TiNb2Mo3 (Cmm2) by PET-MAD-S 1.6 (machine-learned potential) -> formation energy per atom -0.03 eV per atom
monoclinic ordered MgGeSb1.5As0.5 (No. 5) by HSE06 hybrid DFT -> formation energy per atom -0.18 eV per atom
trigonal Ba2H3I (No. 164) by DFT-LDA (remark: doubtful: it includes the strain energy of another functional's geometry) -> formation energy per atom -1.23 eV per atom
cubic ordered LuSe0.25S0.75 (No. 221) by PET-MAD-S 1.6 (machine-learned potential) -> formation energy per atom -2.06 eV per atom
orthorhombic Bi2SrBaO5 (No. 62) by r2SCAN meta-GGA -> formation energy per atom -2.14 eV per atom
TaMn2Co3 (Cmmm) by MACE-MPA-0 (machine-learned potential) -> formation energy per atom -0.12 eV per atom
monoclinic Au2AgNa3C6 (No. 12) by r2SCAN+rVV10 -> formation energy per atom 0.26 eV per atom
orthorhombic CuSr2S2O (No. 71) by r2SCAN meta-GGA -> formation energy per atom -1.83 eV per atom